DFT (LDA) run on ordered In₀.₇₅Ga₀.₂₅Se [I4̄2m, No. 121], lattice fixed to that of In₃GaTe₄ (remark: doubtful: the gap is so narrow that the bands may be crossed or inverted) finished: calculated smallest direct gap = 0.108 eV
GW (G0W0 from PBE) run on α-GaN finished: calculated smallest direct gap = 2.543 eV [measured: band gap 3.36 eV (hexagonal, 300 K)]